Computed values

Si,C-codoped wurtzite Al0.67Sc0.33N with 8.33% of the cation sites occupied by Si and 8.33% of the anion sites by C, zero external stress, random alloy modelled by one Al28Sc16Si4C4N44 SQS by DFT (r2SCAN) => static dielectric tensor component ε11 = ε22 at constant strain (3 ∥ c) 9.98, static relative permittivity εr along c at constant strain 14.53
wurtzite GaN doped with 8.33% Sc on the cation sites, (0001) thin film under +2% biaxial strain, one quasirandom Ga44Sc4N48 supercell by DFT (LDA) (remark: not checked against measurements) => static dielectric tensor component ε11 = ε22 at constant strain (3 ∥ c) 10.63, static relative permittivity εr along c at constant strain 11.83
wurtzite GaN with Li on 4.17% of the cation sites and Si on 8.33% of the cation sites, stress-free, one quasi-random Ga42Si4Li2N48 cell by DFT (LDA) (remark: not checked against measurements) => static dielectric tensor component ε11 = ε22 at constant strain (3 ∥ c) 9.78, static relative permittivity εr along c at constant strain 10.74
wurtzite Al0.75Sc0.25N with La on 8.33% of the cation sites, stress-free, one quasi-random Al32Sc12La4N48 cell by hybrid DFT (HSE06) => static dielectric tensor component ε11 = ε22 at constant strain (3 ∥ c) 10.49, static relative permittivity εr along c at constant strain 14.46
w-Al0.75Sc0.25N with 6.25% Si and 2.08% compensating vacancies on the cation sublattice, (0001) thin film under +2% biaxial strain, one quasirandom Al32Sc12Si3N48 supercell by DFT (LDA) (remark: not checked against measurements) => static dielectric tensor component ε11 = ε22 at constant strain (3 ∥ c) 9.91, static relative permittivity εr along c at constant strain 14.68
wurtzite AlN doped with 33.3% Sc on the cation sites, (0001) thin film under -1% biaxial strain, one quasirandom Al32Sc16N48 supercell by DFT (r2SCAN) (remark: not checked against measurements) => static dielectric tensor component ε11 = ε22 at constant strain (3 ∥ c) 9.34, static relative permittivity εr along c at constant strain 12.20
wurtzite-type GaN with lithium substituted on 8.33% and tantalum on 8.33% of the cation sites, zero external stress, random alloy modelled by one Ga40Li4Ta4N48 SQS by DFT (r2SCAN) (remark: not checked against measurements) => static dielectric tensor component ε11 = ε22 at constant strain (3 ∥ c) 10.79, static relative permittivity εr along c at constant strain 15.10
wurtzite GaN doped with 16.7% La on the cation sites, (0001) thin film under 0% biaxial strain, one quasirandom Ga40La8N48 supercell by DFT (LDA) (remark: not checked against measurements) => static dielectric tensor component ε11 = ε22 at constant strain (3 ∥ c) 13.08, static relative permittivity εr along c at constant strain 14.87
wurtzite-type AlN with magnesium substituted on 16.7% and hafnium on 16.7% of the cation sites, zero external stress, random alloy modelled by one Al32Mg8Hf8N48 SQS by DFT (LDA) => static dielectric tensor component ε11 = ε22 at constant strain (3 ∥ c) 9.29, static relative permittivity εr along c at constant strain 12.61
wurtzite-type AlN with zinc substituted on 8.33% and silicon on 8.33% of the cation sites, (0001) thin film under +2% biaxial strain, one quasirandom Al40Zn4Si4N48 supercell by DFT (LDA) (remark: not checked against measurements) => static dielectric tensor component ε11 = ε22 at constant strain (3 ∥ c) 8.85, static relative permittivity εr along c at constant strain 10.42
w-Al0.67Sc0.33N with Be at 12.5% of the metal sites and charge-balancing vacancies at 4.17% of the N sites, zero external stress, random alloy modelled by one Al26Sc16Be6N46 SQS by DFT (r2SCAN) => static dielectric tensor component ε11 = ε22 at constant strain (3 ∥ c) 9.82, static relative permittivity εr along c at constant strain 15.33
wurtzite GaN doped with 8.33% Gd on the cation sites, (0001) thin film under -3% biaxial strain, one quasirandom Ga44Gd4N48 supercell by r2SCAN+rVV10 (remark: not checked against measurements) => static dielectric tensor component ε11 = ε22 at constant strain (3 ∥ c) 9.63, static relative permittivity εr along c at constant strain 11.06
wurtzite-type Al0.75Sc0.25N with zinc substituted on 8.33% and titanium on 8.33% of the cation sites, zero external stress, random alloy modelled by one Al28Sc12Ti4Zn4N48 SQS by r2SCAN+rVV10 => static dielectric tensor component ε11 = ε22 at constant strain (3 ∥ c) 10.07, static relative permittivity εr along c at constant strain 14.07
wurtzite Al0.75Sc0.25N with Ti on 12.5% of the cation sites and compensating vacancies on 4.17% of the cation sites, stress-free, one quasi-random Al28Sc12Ti6N48 cell by DFT (r2SCAN) => static dielectric tensor component ε11 = ε22 at constant strain (3 ∥ c) 10.45, static relative permittivity εr along c at constant strain 19.80
wurtzite-type AlN with magnesium substituted on 16.7% and silicon on 16.7% of the cation sites, (0001) thin film under +3% biaxial strain, one quasirandom Al32Mg8Si8N48 supercell by r2SCAN+rVV10 (remark: not checked against measurements) => static dielectric tensor component ε11 = ε22 at constant strain (3 ∥ c) 8.80, static relative permittivity εr along c at constant strain 9.98
wurtzite Al0.75Sc0.25N doped with 33.3% Ga on the cation sites, zero external stress, random alloy modelled by one Al20Ga16Sc12N48 SQS by DFT (r2SCAN) => static dielectric tensor component ε11 = ε22 at constant strain (3 ∥ c) 9.69, static relative permittivity εr along c at constant strain 12.08
wurtzite AlN doped with 41.7% Sc on the cation sites, (0001) thin film under 0% biaxial strain, one quasirandom Al28Sc20N48 supercell by DFT (LDA) (remark: not checked against measurements) => static dielectric tensor component ε11 = ε22 at constant strain (3 ∥ c) 10.18, static relative permittivity εr along c at constant strain 15.75
wurtzite-type GaN with zinc substituted on 16.7% and zirconium on 16.7% of the cation sites, (0001) thin film under 0% biaxial strain, one quasirandom Ga32Zn8Zr8N48 supercell by r2SCAN+rVV10 (remark: not checked against measurements) => static dielectric tensor component ε11 = ε22 at constant strain (3 ∥ c) 11.31, static relative permittivity εr along c at constant strain 14.94
wurtzite AlN with Zn on 16.7% of the cation sites and Ti on 16.7% of the cation sites, (0001) film at -3% biaxial strain, one quasi-random Al32Zn8Ti8N48 cell by r2SCAN+rVV10 (remark: not checked against measurements) => static dielectric tensor component ε11 = ε22 at constant strain (3 ∥ c) 9.54, static relative permittivity εr along c at constant strain 11.13
wurtzite GaN doped with 41.7% Y on the cation sites, zero external stress, random alloy modelled by one Ga28Y20N48 SQS by DFT (r2SCAN) (remark: not checked against measurements) => static dielectric tensor component ε11 = ε22 at constant strain (3 ∥ c) 12.30, static relative permittivity εr along c at constant strain 15.32
wurtzite Al0.75Sc0.25N doped with 8.33% B on the cation sites, (0001) thin film under -1% biaxial strain, one quasirandom Al32Sc12B4N48 supercell by DFT (r2SCAN) (remark: not checked against measurements) => static dielectric tensor component ε11 = ε22 at constant strain (3 ∥ c) 9.69, static relative permittivity εr along c at constant strain 11.72
wurtzite GaN with Sc on 8.33% of the cation sites, stress-free, one quasi-random Ga44Sc4N48 cell by hybrid DFT (HSE06) (remark: not checked against measurements) => static dielectric tensor component ε11 = ε22 at constant strain (3 ∥ c) 9.54, static relative permittivity εr along c at constant strain 10.82